Relaxed structures from a DFT study of Mn on Ge's site at the 30° Shockley partial in Ge (Fd-3m)

They can include metastable forms and reference structures, such as a clean host or a free molecule. Learned potentials proposed many of the starting structures, and made any amorphous part.

The defect in the perfect supercell (Ge575Mn, charge +1, net moment 2 μB), relaxed in r2SCAN:
576
Lattice="20.8635 -19.6703 0 20.8635 19.6703 0 0 0 16.0607" pbc="T T T"
Ge 20.864 -17.212 0.001
Ge 23.183 -16.394 0
Ge 16.228 -13.932 0.001
Ge 23.181 -13.935 0
Ge 18.547 -13.114 0.001
Ge 25.5 -13.116 0
Ge 11.591 -10.655 0
Ge 18.546 -10.656 0
Ge 25.498 -10.658 -0.001
Ge 13.909 -9.836 0
Ge 20.864 -9.836 0
Ge 27.819 -9.837 -0.002
Ge 13.909 -7.378 0
Ge 20.863 -7.378 0
Ge 27.812 -7.379 0
Ge 9.273 -6.558 0
Ge 16.227 -6.558 0
Ge 23.181 -6.557 0
Ge 9.273 -4.099 0
Ge 16.227 -4.099 0
Ge 23.182 -4.099 -0.001
Ge 30.14 -4.099 -0.001
Ge 37.09 -4.101 -0.001
Ge 4.637 -3.279 0
Ge 11.591 -3.28 0
Ge 18.545 -3.28 -0.001
Ge 25.5 -3.28 -0.001
Ge 32.453 -3.259 0.002
Ge 4.636 -0.821 0
Ge 11.591 -0.821 0
Ge 18.546 -0.822 0
Ge 25.5 -0.821 0
Ge 32.451 -0.8 0.008
Ge 39.41 -0.82 0.002
Ge 0.002 -0.001 0.001
Ge 6.955 -0.002 0
Ge 13.909 -0.002 -0.001
Ge 20.864 -0.002 -0.001
Ge 27.817 -0.001 0
Ge 34.773 0.002 0.003
Ge 6.954 2.457 0
Ge 13.909 2.457 -0.001
Ge 20.864 2.457 0
Ge 27.817 2.457 0.001
Ge 34.774 2.463 0.002
Ge 9.273 3.276 -0.001
Ge 16.227 3.275 -0.001
Ge 23.181 3.277 0
Ge 30.134 3.278 0.001
Ge 37.093 3.279 0.002
Ge 9.274 5.735 -0.001
Ge 16.229 5.734 -0.001
Ge 23.182 5.735 0
Ge 30.136 5.737 0.001
Ge 18.546 6.555 0
Ge 25.499 6.556 0
Ge 32.454 6.556 0.001
Ge 18.547 9.013 -0.001
Ge 25.5 9.014 0.001
Ge 13.917 9.838 0.004
Ge 20.864 9.835 0.001
Ge 27.818 9.834 0
Ge 20.865 12.293 0.001
Ge 27.818 12.292 0
Ge 16.235 13.107 0.013
Ge 23.183 13.113 0
Ge 23.181 15.571 0.001
Ge 18.545 16.391 0.001
Ge 19.705 -16.393 2.009
Ge 19.705 -13.934 2.008
Ge 26.66 -13.935 2.007
Ge 15.069 -13.114 2.009
Ge 22.023 -13.115 2.008
Ge 15.069 -10.655 2.008
Ge 22.022 -10.657 2.007
Ge 28.98 -10.656 2.006
Ge 10.432 -9.836 2.008
Ge 17.387 -9.836 2.008
Ge 24.341 -9.837 2.007
Ge 10.432 -7.378 2.007
Ge 17.387 -7.378 2.007
Ge 24.339 -7.379 2.007
Ge 31.301 -7.374 1.998
Ge 12.75 -6.558 2.007
Ge 19.704 -6.558 2.008
Ge 26.657 -6.557 2.009
Ge 33.625 -6.562 2
Ge 5.795 -4.099 2.008
Ge 12.75 -4.099 2.007
Ge 19.705 -4.099 2.007
Ge 26.659 -4.1 2.007
Ge 33.612 -4.1 2.004
Ge 8.114 -3.28 2.007
Ge 15.068 -3.28 2.007
Ge 22.023 -3.279 2.007
Ge 28.977 -3.28 2.006
Ge 35.931 -3.28 2.007
Ge 1.16 -0.82 2.009
Ge 8.113 -0.821 2.008
Ge 15.068 -0.821 2.007
Ge 22.023 -0.821 2.007
Ge 28.977 -0.82 2.008
Ge 35.932 -0.82 2.01
Ge 3.478 -0.001 2.008
Ge 10.432 -0.002 2.007
Ge 17.386 -0.003 2.007
Ge 24.34 -0.001 2.007
Ge 31.29 0.007 2.016
Ge 38.25 -0.001 2.009
Ge 3.478 2.457 2.008
Ge 10.432 2.457 2.007
Ge 17.387 2.456 2.007
Ge 24.341 2.457 2.008
Ge 31.294 2.465 2.011
Ge 38.251 2.458 2.009
Ge 5.796 3.276 2.007
Ge 12.75 3.276 2.006
Ge 19.705 3.276 2.007
Ge 26.658 3.277 2.008
Ge 33.614 3.279 2.01
Ge 12.75 5.735 2.006
Ge 19.705 5.735 2.007
Ge 26.659 5.736 2.008
Ge 33.614 5.738 2.008
Ge 15.07 6.548 2.007
Ge 8.114 6.555 2.006
Ge 22.023 6.556 2.008
Ge 28.976 6.556 2.008
Ge 15.074 9.006 2.012
Ge 22.024 9.014 2.008
Ge 28.977 9.014 2.008
Ge 10.434 9.837 2.002
Ge 17.389 9.833 2.008
Ge 24.341 9.835 2.008
Ge 17.401 12.29 2.019
Ge 24.341 12.293 2.008
Ge 19.715 13.115 2.011
Ge 26.66 13.113 2.008
Ge 19.706 15.572 2.009
Ge 22.024 16.392 2.008
Ge 20.864 -17.213 4.016
Ge 23.182 -16.393 4.016
Ge 16.228 -13.934 4.016
Ge 23.182 -13.935 4.015
Ge 18.546 -13.115 4.016
Ge 25.5 -13.115 4.015
Ge 11.592 -10.655 4.016
Ge 18.546 -10.657 4.015
Ge 25.501 -10.657 4.014
Ge 13.909 -9.836 4.015
Ge 20.863 -9.837 4.015
Ge 27.819 -9.837 4.013
Ge 13.909 -7.378 4.015
Ge 20.863 -7.379 4.015
Ge 27.82 -7.378 4.013
Ge 9.273 -6.558 4.015
Ge 16.227 -6.558 4.015
Ge 23.181 -6.558 4.016
Ge 30.138 -6.559 4.01
Ge 9.272 -4.099 4.015
Ge 16.227 -4.099 4.015
Ge 23.182 -4.1 4.015
Ge 30.138 -4.1 4.013
Ge 37.091 -4.098 4.016
Ge 4.637 -3.279 4.016
Ge 11.591 -3.28 4.015
Ge 18.545 -3.28 4.014
Ge 25.5 -3.279 4.015
Ge 32.455 -3.28 4.015
Ge 4.636 -0.821 4.016
Ge 11.591 -0.821 4.015
Ge 18.546 -0.822 4.014
Ge 25.499 -0.821 4.015
Ge 32.455 -0.82 4.017
Ge 39.41 -0.82 4.017
Ge 0 -0.001 4.016
Ge 6.955 -0.001 4.015
Ge 13.909 -0.003 4.014
Ge 20.863 -0.002 4.015
Ge 27.817 -0.001 4.016
Ge 34.773 -0.001 4.017
Ge 6.955 2.457 4.015
Ge 13.909 2.456 4.015
Ge 20.864 2.457 4.015
Ge 27.818 2.458 4.016
Ge 34.773 2.458 4.017
Ge 9.273 3.277 4.015
Ge 16.227 3.273 4.015
Ge 23.181 3.277 4.015
Ge 30.134 3.28 4.018
Ge 37.091 3.277 4.016
Ge 9.273 5.735 4.014
Ge 16.23 5.732 4.016
Ge 23.182 5.735 4.015
Ge 30.136 5.738 4.017
Ge 11.591 6.556 4.013
Ge 18.546 6.553 4.015
Ge 25.5 6.556 4.016
Ge 32.455 6.556 4.016
Ge 11.591 9.014 4.011
Ge 18.549 9.012 4.017
Ge 25.5 9.014 4.016
Ge 13.909 9.834 4.012
Ge 20.866 9.834 4.016
Ge 27.818 9.834 4.016
Ge 13.913 12.291 4.02
Ge 20.869 12.292 4.02
Ge 27.818 12.292 4.015
Ge 16.229 13.113 4.017
Ge 23.186 13.114 4.017
Ge 23.182 15.572 4.017
Ge 18.546 16.391 4.017
Ge 19.704 -16.394 6.023
Ge 19.705 -13.935 6.023
Ge 26.66 -13.935 6.022
Ge 15.069 -13.114 6.023
Ge 22.023 -13.116 6.022
Ge 15.069 -10.656 6.023
Ge 22.023 -10.657 6.022
Ge 28.978 -10.656 6.021
Ge 10.432 -9.836 6.023
Ge 17.387 -9.836 6.023
Ge 24.341 -9.837 6.021
Ge 10.432 -7.378 6.023
Ge 17.386 -7.378 6.022
Ge 24.341 -7.379 6.021
Ge 31.295 -7.378 6.02
Ge 12.75 -6.558 6.023
Ge 19.704 -6.558 6.022
Ge 26.659 -6.558 6.02
Ge 33.611 -6.556 6.023
Ge 5.796 -4.099 6.023
Ge 12.75 -4.099 6.022
Ge 19.704 -4.1 6.022
Ge 26.66 -4.101 6.022
Ge 33.613 -4.1 6.025
Ge 8.114 -3.28 6.023
Ge 15.068 -3.28 6.022
Ge 22.022 -3.28 6.021
Ge 28.977 -3.28 6.022
Ge 35.931 -3.28 6.025
Ge 1.16 -0.82 6.024
Ge 8.113 -0.821 6.022
Ge 15.068 -0.822 6.022
Ge 22.023 -0.822 6.022
Ge 28.977 -0.822 6.023
Ge 35.931 -0.821 6.024
Ge 3.478 -0.001 6.023
Ge 10.431 -0.002 6.022
Ge 17.386 -0.004 6.022
Ge 24.34 -0.001 6.022
Ge 31.295 -0.002 6.024
Ge 38.249 -0.002 6.024
Ge 3.478 2.457 6.023
Ge 10.432 2.456 6.022
Ge 17.388 2.454 6.022
Ge 24.34 2.457 6.022
Ge 31.296 2.458 6.024
Ge 38.25 2.457 6.024
Ge 5.796 3.277 6.022
Ge 12.749 3.275 6.022
Ge 19.705 3.275 6.023
Ge 26.658 3.277 6.023
Ge 33.614 3.277 6.024
Ge 12.749 5.734 6.021
Ge 19.706 5.734 6.023
Ge 26.659 5.736 6.023
Ge 33.614 5.736 6.024
Ge 8.114 6.555 6.021
Ge 15.068 6.552 6.021
Ge 22.023 6.555 6.023
Ge 28.976 6.557 6.023
Ge 15.07 9.012 6.021
Ge 22.025 9.013 6.024
Ge 28.977 9.015 6.023
Ge 10.432 9.834 6.02
Ge 17.387 9.834 6.023
Ge 24.342 9.834 6.024
Ge 17.389 12.292 6.026
Ge 24.343 12.292 6.024
Ge 19.706 13.114 6.024
Ge 26.66 13.113 6.023
Ge 19.705 15.572 6.024
Ge 22.023 16.392 6.024
Ge 20.864 -17.213 8.03
Ge 23.182 -16.394 8.03
Ge 16.228 -13.935 8.03
Ge 23.182 -13.935 8.03
Ge 18.546 -13.115 8.03
Ge 25.5 -13.116 8.029
Ge 11.591 -10.656 8.031
Ge 18.546 -10.657 8.03
Ge 25.5 -10.658 8.028
Ge 13.909 -9.836 8.03
Ge 20.864 -9.837 8.029
Ge 27.818 -9.838 8.028
Ge 13.909 -7.378 8.03
Ge 20.862 -7.379 8.029
Ge 27.818 -7.379 8.028
Ge 9.273 -6.558 8.031
Ge 16.227 -6.558 8.03
Ge 23.18 -6.558 8.027
Ge 30.136 -6.559 8.029
Ge 9.272 -4.1 8.03
Ge 16.227 -4.099 8.03
Ge 23.181 -4.1 8.029
Ge 30.137 -4.101 8.031
Ge 37.09 -4.099 8.034
Ge 4.637 -3.279 8.031
Ge 11.591 -3.28 8.03
Ge 18.545 -3.28 8.03
Ge 25.499 -3.279 8.028
Ge 32.455 -3.282 8.035
Ge 4.637 -0.821 8.03
Ge 11.59 -0.822 8.03
Ge 18.546 -0.822 8.03
Ge 25.499 -0.821 8.029
Ge 32.455 -0.822 8.032
Ge 39.409 -0.821 8.032
Ge 0 -0.001 8.031
Ge 6.955 -0.002 8.03
Ge 13.908 -0.003 8.03
Ge 20.863 -0.002 8.03
Ge 27.817 -0.001 8.029
Ge 34.773 -0.002 8.033
Ge 6.955 2.457 8.03
Ge 13.909 2.456 8.029
Ge 20.864 2.456 8.03
Ge 27.818 2.457 8.03
Ge 34.773 2.457 8.031
Ge 9.273 3.276 8.029
Ge 16.227 3.272 8.028
Ge 23.182 3.276 8.03
Ge 30.134 3.279 8.029
Ge 37.091 3.277 8.031
Ge 9.273 5.734 8.029
Ge 16.23 5.73 8.026
Ge 23.182 5.735 8.031
Ge 30.136 5.738 8.031
Ge 11.591 6.554 8.029
Ge 18.546 6.553 8.03
Ge 25.5 6.556 8.031
Ge 32.454 6.556 8.03
Ge 11.59 9.013 8.029
Ge 18.548 9.012 8.03
Ge 25.5 9.014 8.031
Ge 13.909 9.832 8.029
Ge 20.865 9.834 8.031
Ge 27.818 9.834 8.031
Ge 13.911 12.289 8.027
Ge 20.866 12.291 8.03
Ge 27.818 12.292 8.031
Ge 16.227 13.112 8.034
Ge 23.184 13.114 8.031
Ge 23.182 15.571 8.031
Ge 18.545 16.39 8.033
Ge 19.705 -16.393 10.038
Ge 19.705 -13.935 10.038
Ge 26.659 -13.936 10.036
Ge 15.069 -13.115 10.038
Ge 22.023 -13.116 10.037
Ge 15.069 -10.656 10.038
Ge 22.022 -10.658 10.037
Ge 28.978 -10.658 10.035
Ge 10.432 -9.836 10.038
Ge 17.387 -9.837 10.037
Ge 24.341 -9.838 10.035
Ge 10.432 -7.378 10.038
Ge 17.386 -7.378 10.038
Ge 24.335 -7.38 10.035
Ge 31.296 -7.377 10.039
Ge 12.75 -6.558 10.038
Ge 19.704 -6.558 10.037
Ge 26.652 -6.557 10.029
Ge 33.62 -6.568 10.046
Ge 5.795 -4.1 10.038
Ge 12.75 -4.099 10.038
Ge 19.705 -4.1 10.037
Ge 26.657 -4.1 10.036
Ge 33.611 -4.105 10.048
Ge 8.113 -3.28 10.038
Ge 15.068 -3.28 10.038
Ge 22.023 -3.28 10.037
Ge 28.976 -3.28 10.038
Ge 35.929 -3.283 10.044
Ge 1.159 -0.821 10.038
Ge 8.113 -0.822 10.037
Ge 15.068 -0.821 10.037
Ge 22.023 -0.822 10.037
Ge 28.976 -0.821 10.037
Ge 35.932 -0.823 10.04
Ge 3.478 -0.001 10.038
Ge 10.431 -0.003 10.037
Ge 17.386 -0.003 10.037
Ge 24.34 -0.002 10.037
Ge 31.291 0.003 10.034
Ge 38.249 -0.002 10.039
Ge 3.478 2.457 10.037
Ge 10.431 2.456 10.037
Ge 17.387 2.456 10.037
Ge 24.341 2.457 10.038
Ge 31.294 2.463 10.038
Ge 38.251 2.457 10.038
Ge 5.795 3.276 10.037
Ge 12.749 3.274 10.037
Ge 19.705 3.276 10.037
Ge 26.658 3.277 10.038
Ge 33.613 3.277 10.038
Ge 12.75 5.733 10.037
Ge 19.706 5.734 10.038
Ge 26.659 5.735 10.038
Ge 33.614 5.737 10.039
Ge 15.07 6.543 10.034
Ge 8.114 6.554 10.037
Ge 22.023 6.555 10.038
Ge 28.976 6.556 10.038
Ge 15.076 9 10.027
Ge 22.023 9.013 10.039
Ge 28.977 9.014 10.039
Ge 10.432 9.834 10.038
Ge 17.387 9.832 10.039
Ge 24.341 9.834 10.038
Ge 17.392 12.29 10.036
Ge 24.341 12.292 10.039
Ge 19.709 13.114 10.039
Ge 26.659 13.113 10.038
Ge 19.704 15.571 10.04
Ge 22.023 16.392 10.039
Ge 20.864 -17.213 12.046
Ge 23.183 -16.394 12.045
Ge 16.228 -13.933 12.046
Ge 23.181 -13.936 12.045
Ge 18.547 -13.115 12.045
Ge 25.5 -13.117 12.044
Ge 11.591 -10.656 12.046
Ge 18.546 -10.656 12.045
Ge 25.497 -10.659 12.044
Ge 13.909 -9.837 12.046
Ge 20.864 -9.837 12.045
Ge 27.817 -9.838 12.042
Ge 13.909 -7.378 12.046
Ge 20.863 -7.378 12.045
Ge 27.802 -7.381 12.038
Ge 9.273 -6.558 12.046
Ge 16.227 -6.558 12.045
Ge 23.181 -6.558 12.044
Ge 30.122 -6.563 12.043
Ge 9.273 -4.099 12.045
Ge 16.227 -4.099 12.045
Ge 23.181 -4.1 12.044
Ge 30.138 -4.102 12.045
Ge 4.637 -3.28 12.046
Ge 11.591 -3.28 12.045
Ge 18.545 -3.28 12.045
Ge 25.499 -3.28 12.045
Ge 4.636 -0.821 12.045
Ge 11.591 -0.821 12.045
Ge 18.546 -0.822 12.045
Ge 25.5 -0.822 12.045
Ge 32.451 -0.808 12.043
Ge 39.409 -0.821 12.047
Ge 0.001 -0.002 12.046
Ge 6.954 -0.003 12.045
Ge 13.909 -0.003 12.045
Ge 20.864 -0.002 12.045
Ge 27.817 -0.001 12.046
Ge 34.772 0 12.046
Ge 6.954 2.456 12.045
Ge 13.909 2.457 12.045
Ge 20.864 2.456 12.045
Ge 27.817 2.457 12.046
Ge 34.773 2.461 12.046
Ge 9.272 3.274 12.044
Ge 16.227 3.274 12.045
Ge 23.181 3.277 12.045
Ge 30.134 3.278 12.046
Ge 37.092 3.278 12.046
Ge 9.273 5.733 12.044
Ge 16.229 5.734 12.045
Ge 23.182 5.735 12.046
Ge 30.136 5.737 12.046
Ge 11.59 6.553 12.044
Ge 18.546 6.554 12.045
Ge 25.499 6.556 12.046
Ge 32.454 6.555 12.046
Ge 11.594 9.013 12.045
Ge 18.546 9.013 12.047
Ge 25.5 9.014 12.046
Ge 13.916 9.823 12.032
Ge 20.864 9.834 12.046
Ge 27.818 9.834 12.046
Ge 20.864 12.292 12.047
Ge 27.818 12.292 12.046
Ge 16.218 13.103 12.045
Ge 23.182 13.113 12.046
Ge 23.181 15.571 12.046
Ge 18.542 16.389 12.048
Ge 37.085 -4.105 12.053
Ge 32.455 -3.271 12.055
Ge 13.902 12.273 12.058
Ge 31.288 -9.832 14.048
Ge 31.296 -7.375 14.037
Ge 19.708 -16.392 14.054
Ge 19.705 -13.933 14.053
Ge 26.656 -13.938 14.052
Ge 15.069 -13.115 14.054
Ge 22.024 -13.115 14.053
Ge 15.068 -10.655 14.053
Ge 22.022 -10.656 14.053
Ge 28.969 -10.664 14.051
Ge 10.431 -9.837 14.053
Ge 17.387 -9.836 14.053
Ge 24.342 -9.837 14.052
Ge 10.432 -7.378 14.053
Ge 17.386 -7.378 14.053
Ge 24.338 -7.379 14.053
Ge 12.75 -6.558 14.053
Ge 19.704 -6.558 14.053
Ge 26.658 -6.558 14.052
Mn 33.611 -6.547 14.056
Ge 5.796 -4.099 14.053
Ge 12.75 -4.099 14.053
Ge 19.705 -4.1 14.053
Ge 26.66 -4.099 14.052
Ge 33.605 -4.092 14.066
Ge 8.114 -3.28 14.053
Ge 15.068 -3.28 14.053
Ge 22.023 -3.28 14.052
Ge 28.979 -3.281 14.052
Ge 35.922 -3.272 14.057
Ge 1.158 -0.821 14.054
Ge 8.113 -0.821 14.053
Ge 15.069 -0.821 14.053
Ge 22.023 -0.822 14.053
Ge 28.976 -0.822 14.053
Ge 35.936 -0.809 14.055
Ge 3.478 -0.003 14.053
Ge 10.432 -0.002 14.053
Ge 17.387 -0.003 14.053
Ge 24.341 -0.002 14.052
Ge 31.293 0.001 14.054
Ge 38.255 0.003 14.055
Ge 3.476 2.456 14.053
Ge 10.432 2.457 14.052
Ge 17.387 2.456 14.053
Ge 24.341 2.457 14.053
Ge 31.294 2.462 14.054
Ge 38.252 2.463 14.054
Ge 5.795 3.273 14.053
Ge 12.75 3.276 14.053
Ge 19.705 3.276 14.053
Ge 26.658 3.277 14.053
Ge 33.613 3.277 14.054
Ge 12.751 5.736 14.052
Ge 19.705 5.735 14.053
Ge 26.658 5.736 14.054
Ge 33.614 5.738 14.054
Ge 8.113 6.548 14.052
Ge 15.069 6.554 14.052
Ge 22.023 6.556 14.053
Ge 28.976 6.556 14.053
Ge 15.067 9.014 14.051
Ge 22.023 9.014 14.054
Ge 28.977 9.014 14.053
Ge 17.385 9.835 14.054
Ge 24.341 9.834 14.053
Ge 17.384 12.294 14.055
Ge 24.341 12.292 14.054
Ge 19.704 13.112 14.054
Ge 26.659 13.113 14.053
Ge 19.703 15.57 14.055
Ge 22.023 16.391 14.054
Ge 30.137 -6.561 16.048
Ge 11.591 6.557 16.058
Ge 11.595 9.019 16.054
Ge 13.921 12.294 16.051
